Relaxed structures from a DFT study of Pd on In's site in In3AlAs4 (P-43m)

They can include metastable forms and reference structures, such as a clean host or a free molecule. Learned potentials proposed many of the starting structures, and made any amorphous part.

A periodic cell (Al6As24In17Pd, charge -1), relaxed in DD-RSH-CAM:
48
Lattice="-5.9727 -5.9727 5.9727 -5.9727 5.9727 5.9727 -5.9727 0 -11.9455" pbc="T T T"
In -8.796 0.055 -8.932
As -7.127 1.447 -7.42
In -8.797 2.942 -6.021
In -9.116 -3.031 -5.926
Al -6.014 -0.074 -5.885
As -10.46 1.472 -4.573
As -10.785 -4.522 -4.519
As -7.512 -1.474 -4.494
As -13.072 -1.431 -4.54
As -4.579 1.424 -4.513
Pd -11.955 -2.978 -2.987
In -14.782 -0.065 -3.049
In -2.983 0.013 -2.987
In -11.943 2.976 -2.985
In -6.037 -2.99 -2.943
In -9.106 -0.068 -2.923
In -5.993 2.998 -2.941
As -16.374 -1.473 -1.476
As -10.822 -1.438 -1.439
As -4.553 -1.426 -1.431
As -7.433 1.382 -1.428
As -13.425 1.471 -1.396
As -10.535 4.525 -1.385
In -9.115 -2.937 -0.063
Al -5.954 0.012 0.014
In -8.948 2.969 0.009
Al -12.004 0.071 0.071
As -7.432 -1.442 1.384
As -4.447 1.425 1.413
As -7.39 4.543 1.43
As -13.409 -1.384 1.496
As -10.527 1.462 1.479
In -5.943 -2.975 2.942
In -5.901 2.984 2.942
In -8.956 -0.012 2.986
In -15.089 0.056 2.959
As -7.358 -4.551 4.513
As -4.505 -1.383 4.481
As -7.385 1.463 4.492
As -10.483 -1.439 4.59
As -13.464 1.427 4.56
Al -5.911 0.076 5.904
Al -5.923 5.9 5.891
In -8.799 -2.941 6.03
Al -11.963 0.012 5.962
In -8.966 2.971 5.959
As -10.48 1.384 7.398
As -7.378 4.522 7.358

A periodic cell (Al6As24In17Pd, charge -2, net moment 1 μB), relaxed in DD-RSH-CAM:
48
Lattice="-5.9727 -5.9727 5.9727 -5.9727 5.9727 5.9727 -5.9727 0 -11.9455" pbc="T T T"
In -8.838 0.039 -8.9
As -7.197 1.462 -7.444
In -8.838 2.915 -6.023
In -9.076 -3.057 -5.925
Al -6.048 -0.045 -5.923
As -10.486 1.45 -4.563
As -10.715 -4.51 -4.5
As -13.156 -1.457 -4.518
As -7.494 -1.468 -4.498
As -4.568 1.415 -4.537
In -14.809 -0.055 -3.06
Pd -11.946 -2.98 -2.988
In -2.984 0.015 -2.987
In -11.943 2.974 -2.985
In -5.983 2.996 -2.974
In -6.034 -2.984 -2.944
In -9.077 -0.057 -2.914
As -16.392 -1.466 -1.473
As -10.734 -1.459 -1.457
As -4.55 -1.424 -1.423
As -13.399 1.449 -1.408
As -7.414 1.407 -1.43
As -10.535 4.544 -1.401
In -9.08 -2.922 -0.054
Al -17.838 -0.046 -0.046
Al -11.948 0.034 0.032
Al -5.956 0.021 0.019
In -8.96 2.98 -0.001
As -7.416 -1.437 1.406
As -4.455 1.423 1.416
As -7.392 4.547 1.424
As -13.393 -1.407 1.455
As -10.528 1.467 1.476
In -15.047 0.039 2.926
In -5.905 2.989 2.944
In -5.956 -2.975 2.975
In -8.957 0 2.987
As -7.371 -4.559 4.536
As -4.522 -1.404 4.52
As -7.385 1.468 4.496
As -10.5 -1.435 4.569
As -13.457 1.423 4.558
Al -5.968 0.037 5.943
In -8.833 -2.923 6.022
Al -11.96 0.021 5.957
In -8.955 2.981 5.971
As -10.5 1.409 7.403
As -7.379 4.541 7.375

A periodic cell (Al6As24In17Pd, net moment 1 μB), relaxed in DD-RSH-CAM:
48
Lattice="-5.9727 -5.9727 5.9727 -5.9727 5.9727 5.9727 -5.9727 0 -11.9455" pbc="T T T"
In -8.812 0.063 -8.947
As -7.176 1.43 -7.341
Al -11.917 -5.951 -5.973
In -8.859 2.976 -5.978
In -9.062 -3.001 -5.932
Al -5.949 -0.074 -5.863
As -13.125 -1.401 -4.6
As -10.479 1.454 -4.561
As -13.338 4.536 -4.569
As -7.451 -1.48 -4.505
As -4.548 1.43 -4.491
As -10.735 -4.403 -4.417
Pd -12.231 -2.975 -2.985
In -14.815 -0.057 -3.028
In -9.07 -0.089 -2.968
In -2.957 0.001 -2.975
In -11.936 2.984 -2.974
In -6.002 2.993 -2.948
As -10.768 -1.562 -1.525
As -16.411 -1.413 -1.417
As -4.537 -1.436 -1.439
As -7.438 1.365 -1.44
As -13.415 1.457 -1.405
As -10.514 4.523 -1.385
In -9.058 -2.987 -0.052
Al -12.014 -0.014 -0.004
Al -5.948 0.005 0.003
In -8.935 2.955 0.006
As -7.422 -1.446 1.377
As -10.526 1.395 1.406
As -4.471 1.442 1.425
As -7.382 4.542 1.42
As -13.422 -1.373 1.499
In -5.925 -2.974 2.933
In -8.947 -0.012 2.967
In -15.053 0.077 3.007
In -11.951 2.95 2.998
In -5.907 3.021 2.964
As -7.348 -4.529 4.514
As -4.493 -1.385 4.482
As -7.385 1.469 4.482
As -10.488 -1.432 4.562
As -13.399 1.425 4.559
Al -5.902 0.09 5.872
In -8.852 -2.959 5.991
Al -11.938 0.001 5.968
In -8.944 2.983 5.959
As -10.462 1.389 7.391

A periodic cell (Al6As24In17Pd, charge +3), relaxed in DD-RSH-CAM:
48
Lattice="-5.9727 -5.9727 5.9727 -5.9727 5.9727 5.9727 -5.9727 0 -11.9455" pbc="T T T"
As -7.282 1.542 -7.479
In -8.971 -2.938 -5.987
Al -11.85 0.003 -5.984
Al -5.884 0.027 -5.977
In -8.943 3.037 -5.959
As -7.388 -1.399 -4.589
As -10.657 -4.41 -4.452
As -13.208 -1.553 -4.471
As -10.483 1.432 -4.541
As -4.554 1.469 -4.51
Pd -11.954 -2.981 -2.974
In -14.914 -0.041 -2.954
In -8.961 -0.037 -3.016
In -2.986 -0.007 -2.99
In -11.939 2.993 -2.988
In -6.001 2.987 -2.935
As -10.678 -1.545 -1.5
As -16.502 -1.391 -1.376
As -4.543 -1.432 -1.443
As -13.399 1.441 -1.43
As -7.44 1.385 -1.421
As -10.511 4.528 -1.417
In -8.952 -3.042 -0.01
Al -12.037 0.007 0.011
Al -5.974 -0.014 -0.015
Al -0.092 0.029 0.006
In -8.941 2.973 0.021
As -7.418 -1.431 1.395
As -10.51 1.382 1.394
As -4.578 1.432 1.438
As -7.393 4.539 1.447
As -13.41 -1.391 1.482
In -5.934 -2.994 2.926
In -2.935 0.044 2.916
In -11.924 2.986 2.947
In -8.954 -0.022 2.985
In -5.983 2.989 3.023
In -14.982 0.054 3.058
As -7.388 -4.503 4.507
As -4.51 -1.4 4.495
As -13.332 1.435 4.536
As -10.497 -1.427 4.574
As -7.391 1.381 4.575
In -8.969 2.967 5.944
In -8.964 -3.041 5.976
Al -11.943 -0.015 5.989
As -10.466 1.377 7.389
As -7.404 4.522 7.39

A periodic cell (Al6As24In17Pd, charge -3), relaxed in DD-RSH-CAM:
48
Lattice="-5.9727 -5.9727 5.9727 -5.9727 5.9727 5.9727 -5.9727 0 -11.9455" pbc="T T T"
In -8.894 0.019 -8.87
As -7.239 1.501 -7.52
As -10.519 -1.436 -7.388
In -8.881 2.873 -6.051
Al -6.073 -0.015 -5.99
In -9.057 -3.096 -5.916
As -10.516 1.42 -4.562
As -4.565 1.403 -4.569
As -13.235 -1.521 -4.473
As -7.481 -1.457 -4.532
As -10.695 -4.475 -4.447
Pd -11.947 -2.965 -2.996
In -6.035 -2.982 -2.973
In -2.998 0.004 -2.998
In -11.955 2.958 -2.995
In -9.059 -0.061 -2.922
As -16.431 -1.457 -1.457
As -10.677 -1.515 -1.512
As -4.562 -1.431 -1.428
As -13.396 1.421 -1.43
As -7.404 1.421 -1.446
As -10.538 4.545 -1.433
In -9.053 -2.922 -0.064
Al -17.842 -0.018 0.001
Al -11.919 -0.021 -0.033
Al -5.972 0.02 0.02
In -8.975 2.979 -0.024
As -13.393 -1.44 1.396
As -7.417 -1.438 1.423
As -4.486 1.416 1.425
As -10.541 1.452 1.444
As -7.403 4.539 1.41
In -15.018 0.017 2.88
In -11.959 -2.982 2.953
In -5.981 -2.984 3.003
In -8.969 0.012 2.978
In -5.929 2.989 2.956
As -7.403 -4.574 4.549
As -10.524 -1.436 4.536
As -13.452 1.416 4.528
As -7.395 1.451 4.512
Al -11.968 0.021 5.937
In -8.885 -2.922 6.014
Al -6.024 -0.024 5.992
In -8.963 2.978 5.975
As -10.535 1.422 7.4
As -7.403 4.541 7.391
In -8.882 -0.06 8.874

A periodic cell (Al6As24In17Pd, charge -1, net moment 2 μB), relaxed in DD-RSH-CAM with forces of up to 0.12 eV/Å left:
48
Lattice="-5.9727 -5.9727 5.9727 -5.9727 5.9727 5.9727 -5.9727 0 -11.9455" pbc="T T T"
In -8.859 0.077 -8.946
As -7.262 1.58 -7.487
As -10.466 -1.39 -7.434
In -9.001 -3.023 -5.98
Al -6.015 0.044 -5.984
In -8.911 2.952 -5.984
Al -11.927 -0.047 -5.946
As -10.658 -4.497 -4.584
As -7.454 -1.413 -4.555
As -13.209 -1.581 -4.466
As -10.502 1.42 -4.542
As -4.564 1.433 -4.528
Pd -11.783 -2.994 -2.979
In -6.016 -2.957 -2.974
In -14.833 -0.089 -3.025
In -2.992 -0.002 -2.996
In -11.943 2.986 -2.991
In -6.006 2.992 -2.97
In -9.06 -0.082 -2.93
As -16.449 -1.464 -1.458
As -10.685 -1.466 -1.382
As -4.545 -1.429 -1.419
As -13.375 1.426 -1.432
As -7.437 1.398 -1.435
As -10.54 4.567 -1.418
In -9.017 -2.947 -0.005
Al -5.974 0.008 0.006
In -8.972 2.99 -0.011
Al -11.964 0.03 0.057
As -7.4 -1.429 1.431
As -4.51 1.424 1.409
As -7.397 4.533 1.426
As -13.417 -1.4 1.47
As -10.524 1.465 1.468
In -15.039 0.073 2.945
In -5.932 -2.979 2.976
In -8.96 0.003 2.996
In -5.949 2.96 2.974
As -7.389 -4.545 4.511
As -13.424 1.441 4.547
As -10.514 -1.434 4.56
As -7.382 1.408 4.562
In -8.896 -2.967 5.989
Al -11.957 0.015 5.965
In -8.954 2.974 5.981
As -10.482 1.388 7.415
As -7.386 4.552 7.38
Al -11.917 -0.026 11.883

A periodic cell (Al6As24In17Pd, charge +1, net moment 2 μB), relaxed in DD-RSH-CAM:
48
Lattice="-5.9727 -5.9727 5.9727 -5.9727 5.9727 5.9727 -5.9727 0 -11.9455" pbc="T T T"
In -8.862 0.038 -8.988
As -7.24 1.497 -7.453
In -9.029 -2.978 -5.965
Al -11.873 0.03 -6
In -8.885 2.996 -5.982
Al -5.951 -0.015 -5.938
As -10.477 1.453 -4.554
As -10.679 -4.469 -4.483
As -13.177 -1.487 -4.491
As -7.443 -1.435 -4.545
As -4.562 1.442 -4.51
Pd -11.95 -2.984 -2.983
In -5.991 -2.991 -2.987
In -14.866 -0.041 -2.995
In -9.016 -0.04 -2.978
In -2.984 0 -2.987
In -11.942 2.99 -2.986
In -5.993 2.992 -2.941
As -10.713 -1.488 -1.483
As -16.445 -1.431 -1.424
As -4.549 -1.431 -1.439
As -7.435 1.394 -1.422
As -13.407 1.456 -1.417
As -10.523 4.524 -1.397
In -9.025 -2.995 -0.028
Al -12.015 0.029 0.028
Al -5.965 -0.001 -0.001
In -8.948 2.971 0.021
As -7.425 -1.436 1.395
As -10.521 1.414 1.433
As -4.514 1.432 1.427
As -7.394 4.538 1.44
As -13.404 -1.391 1.487
In -5.942 -2.984 2.939
In -15.022 0.04 3.015
In -8.956 -0.015 2.986
In -5.946 2.984 2.986
As -7.376 -4.531 4.51
As -4.512 -1.392 4.49
As -13.397 1.433 4.547
As -7.388 1.415 4.538
As -10.491 -1.432 4.578
In -8.966 2.97 5.946
Al -5.991 5.96 5.942
In -8.889 -2.995 5.995
Al -11.952 -0.002 5.978
As -10.476 1.392 7.392
As -7.391 4.521 7.37

A periodic cell (Al6As24In17Pd, net moment 3 μB), relaxed in DD-RSH-CAM with forces of up to 0.10 eV/Å left:
48
Lattice="-5.9727 -5.9727 5.9727 -5.9727 5.9727 5.9727 -5.9727 0 -11.9455" pbc="T T T"
In -8.919 0.025 -8.957
As -7.311 1.51 -7.485
As -10.501 -1.415 -7.412
In -8.988 -2.996 -5.954
Al -5.961 0.025 -5.994
In -8.924 2.976 -5.994
Al -11.955 -5.944 -5.948
Al -11.925 -0.02 -5.949
As -7.408 -1.414 -4.567
As -10.61 -4.451 -4.454
As -13.274 -1.515 -4.464
As -10.498 1.434 -4.547
As -4.543 1.44 -4.537
Pd -11.948 -2.982 -2.981
In -14.898 -0.034 -2.991
In -8.986 -0.034 -2.984
In -2.985 0.001 -2.987
In -11.941 2.988 -2.986
In -5.98 2.991 -2.977
As -10.613 -1.512 -1.51
As -16.478 -1.409 -1.402
As -4.546 -1.433 -1.436
As -13.387 1.436 -1.425
As -7.415 1.411 -1.436
As -10.509 4.541 -1.423
In -8.986 -2.983 -0.032
Al -11.962 -0.019 -0.024
Al -5.97 0.003 0.002
In -8.951 2.978 0.003
As -13.389 -1.413 1.44
As -7.412 -1.434 1.412
As -10.515 1.41 1.415
As -4.537 1.432 1.437
As -7.396 4.538 1.439
In -5.96 -2.984 2.974
In -14.969 0.03 2.982
In -8.957 -0.006 2.986
In -11.951 2.987 2.966
In -5.959 2.99 3.008
As -7.398 -4.532 4.535
As -13.374 1.431 4.537
As -10.504 -1.432 4.56
As -7.394 1.41 4.557
In -8.928 -2.982 6.001
Al -11.947 0.003 5.975
In -8.96 2.978 5.966
As -10.496 1.412 7.406
As -7.403 4.538 7.397
